First-principles data

- orthorhombic CBr4N2S3 (Pna21), at 3 GPa: optB88-vdW lowest ω_opt(Γ) (< 0 if imaginary) 39.11 cm⁻¹
- trigonal IrCo4Ni3 (P3m1): DFT (PBEsol) lowest ω_opt(Γ) (< 0 if imaginary) 51.48 cm⁻¹
- Y8Fe2InGa5 (I4/mmm): DFT (PBEsol) lowest ω_opt(Γ) (< 0 if imaginary) 53.58 cm⁻¹
- trigonal Mg2Y3Tl (P-3m1): WC lowest ω_opt(Γ) (< 0 if imaginary) 58.38 cm⁻¹
- orthorhombic ordered Si0.5Ge0.25Sn0.25 (Pmm2), (001)-plane biaxial strain: +4.5%: DFT-LDA lowest ω_opt(Γ) (< 0 if imaginary) 79.26 cm⁻¹
- monoclinic C14H8S6 (P21/c), at 4 GPa: rVV10 lowest ω_opt(Γ) (< 0 if imaginary) 21.74 cm⁻¹
- Ti4AuAl3 (P4/mmm): SevenNet-l3i5 (machine-learned potential) lowest ω_opt(Γ) (< 0 if imaginary) 63.34 cm⁻¹
- rhombohedral Mo6Ru7 (R-3m): DFT (PBEsol) lowest ω_opt(Γ) (< 0 if imaginary) -60.67 cm⁻¹
- tetragonal Co3Sn2Pd2Ni (P-4m2): MACE-MPA-0 (machine-learned potential) (remark: doubtful: it relaxed to a cell whose proportions differ from the given one's by over 8%) lowest ω_opt(Γ) (< 0 if imaginary) 42.03 cm⁻¹
- monoclinic C5H11NO2 (P21/c), at 6 GPa: r2SCAN+D3(BJ) lowest ω_opt(Γ) (< 0 if imaginary) 60.39 cm⁻¹
- orthorhombic ordered InP0.2As0.8 (Imm2): DFT (PBEsol) lowest ω_opt(Γ) (< 0 if imaginary) 42.41 cm⁻¹
- monoclinic Na3RuF7 (Cm): DFT (PBEsol) lowest ω_opt(Γ) (< 0 if imaginary) 45.01 cm⁻¹
- hexagonal Sc2PBi (P63/mmc): DFT (PBEsol) lowest ω_opt(Γ) (< 0 if imaginary) 52.08 cm⁻¹
- C7H6As2 (P21): rVV10 lowest ω_opt(Γ) (< 0 if imaginary) 30.84 cm⁻¹
- orthorhombic Sc4As3S (Cmmm): DFT (PBEsol) lowest ω_opt(Γ) (< 0 if imaginary) 112.9 cm⁻¹
- tetragonal AuIn4 (I41/a): MACE-MPA-0 (machine-learned potential) lowest ω_opt(Γ) (< 0 if imaginary) 36.85 cm⁻¹